Simulation summary

Formula  Space group  System  Theory  Result
DyEr₃Na₄Se₈  R-3m  -  r²SCAN+rVV10  electron density of states mass 1.2 m_e; effective density of conduction states at 300 K 3.3e+19 per cm³; distance to the next conduction band 0.00 eV; hole mass 0.72 m_e; hole density of states mass 1.4 m_e; effective density of valence states at 300 K 4.3e+19 per cm³
Ge₂In₃PtY₃  P-62m  -  r²SCAN  resistivity times mean free path along worst axis 25.0 ×10⁻¹⁶ Ω m²
La2GeSi  Amm2  -  r²SCAN  states at the Fermi level 0.50 per eV per atom
AlFe₄Si₂V  R-3m  -  r²SCAN + spin-orbit coupling  valence spin splitting 0.00 meV; valence spin splitting coefficient α 0.00 eV Å; conduction spin splitting 0.00 meV; conduction spin splitting coefficient α 0.00 eV Å
CsMn₂O₁₈P₆  P-1  -  r²SCAN+U  nearest neighbours (P–O) 1.48 Å; nearest neighbours (Mn–O) 1.92 Å; nearest neighbours (Cs–O) 3.30 Å
EuNbF6  R-3m  151Eu Mössbauer spectrum  r²SCAN  isomer shift against EuF3 (Eu) -12.4 mm/s; quadrupole coupling (Eu) 0.20 mm/s; field gradient Vzz (Eu) 0.161 ×10²¹ V/m²; field gradient's asymmetry (Eu) 0.00
O₈Tc₂V  C2/m  -  r²SCAN+rVV10  largest spin moment within a sphere 1.44 μB
In₃Ir₂Zr₃  P-62m  -  r²SCAN  shear modulus 62.4 GPa; Young's modulus 162 GPa; Poisson ratio 0.30; density 10.3 g/cm³; hydrostatic bulk modulus 135 GPa; universal anisotropy index 0.28